DFT results

gaseous Te(NH2)(NEtMe), name: amido(ethylmethylamido)tellurium by ωB97M-V//ωB97X-D3(BJ) → Te 5p contribution to the hole orbital after ionisation without geometry relaxation 94 %, RMS radius of the orbital vacated by vertical ionization 1.7 Å
gaseous Te(SiMe3), name: (trimethylsilyl)tellurium by ωB97M-V//ωB97X-D3(BJ) → Te 5p contribution to the hole orbital after ionisation without geometry relaxation 94 %, RMS radius of the orbital vacated by vertical ionization 1.7 Å